DFT results

one excess H2O in molecular or dissociated (2 OH) form in a-InGaZnO$_4$ with its density lowered to 5.53 g/cm³, at a site beside a void where it rests at charge 0 as two hydroxyls, with O bonded to In at 2.11 Å, In at 2.16 Å, and O bonded to Ga at 1.89 Å, Zn at 2.02 Å
functional: DFT-HSE06
remark: a learned potential made the glass; not checked against measurements, and a related check on crystals missed; one site in one model
energy as two hydroxyls less that as the whole molecule: -0.81 eV